Formula  Space group  Method  Remark  Magnetic moment [Bohr magnetons per atom]
Cs$_2$ZnF$_4$  I4/mmm, No. 139  r2SCAN+rVV10  -  0.00
PbSnBr2  R-3m  r2SCAN+rVV10  -  0.00
ZnSeS$_2$  Ama2, No. 40  r2SCAN  -  0.00
rhombohedral Ag3Bi2K2Rb  R-3m  r2SCAN  -  0.00
NiZnAl$_2$  Fm$\bar{3}$m, No. 225  r2SCAN  -  0.00
LiCo$_2$CrO$_4$  Cmmm, No. 65  r2SCAN+U  -  0.38
hexagonal B4CRe2Tc  P-6m2  r2SCAN  -  0.00
Cu2ZnSiS4  Pc  r2SCAN+rVV10  -  0.00
YGaC  Cmcm, No. 63  r2SCAN  -  0.00
MgGePCl$_3$  Pm, No. 6  r2SCAN+rVV10  -  0.00
Cs$_3$BiBr$_6$  P2$_1$/c, No. 14  r2SCAN+rVV10  -  0.00
LiMnP  P4/nmm, No. 129  r2SCAN  -  0.00
Tm$_2$CuNiO$_6$  R3, No. 146  r2SCAN  4f moments left out  0.10
trirutile-type Al$_2$TeO$_6$  -  r2SCAN  -  0.00
CsZnSb  P6$_3$/mmc, No. 194  r2SCAN  -  0.00
Zr$_2$H$_2$O$_3$  R$\bar{3}$m, No. 166  vdW-DF3-opt2  -  0.00
CoGe  P$\bar{6}$2m, No. 189  PBE  -  0.00
KNi3In5  P6/mmm  r2SCAN  -  0.00
SrBi2Po4  R-3m  r2SCAN+rVV10  -  0.00
lepidocrocite-type VO(OH)  Cmc2$_1$, No. 36  r2SCAN+D4  -  0.00
BaPd$_3$HgS$_2$  R$\bar{3}$m, No. 166  PBE  -  0.00
WI$_2$F$_6$  Fmmm, No. 69  optB86b-vdW  -  0.00
TaMoB4  P6/mmm  r2SCAN  -  0.00
Cs$_2$SrGeO$_4$  Pmn2$_1$, No. 31  r2SCAN  -  0.00